DFT results

With M06-2X, we obtain for MoLaN$_{3}$ (#40) (lattice parameters set to YMoN$_{3}$ values) a computed smallest valence-to-conduction band gap at the same k-point of 5.045 eV.
Calculations on Hf2ZrSSe5 (Cm) (+2% biaxial strain in the (001) plane) with rVV10 (remark: without LO-TO splitting) yield a top zone-centre optical mode of 268 cm⁻¹.
Calculations on Ni$_{2}$IrNb$_{3}$ (#123) with r²SCAN yield a V/N of 14.7 A^3/atom.
With HISS+SOC, we obtain for HfSc$_{2}$MgN$_{4}$ (#10) (uniaxial strain ε = +3% along [100]) a V/N of 11.3 A^3/atom.